Formula  Space group  Theory  Remark  Energy of mixing from Ag2GeS3 and Na2GeS3 in the Cmc21 structure [meV/atom]
Ag<sub>3</sub>Ge<sub>2</sub>NaS<sub>6</sub>  P1, triclinic  r²SCAN  doubtful: the cell and its end members may not have kept one structure  6.302
AgGe<sub>2</sub>Na<sub>3</sub>S<sub>6</sub>  P1, triclinic  AM05  doubtful: it includes the strain energy of another functional's geometry  11.59
AgGeNaS<sub>3</sub>  P2<sub>1</sub>, monoclinic  rSCAN  doubtful: it includes the strain energy of another functional's geometry  6.213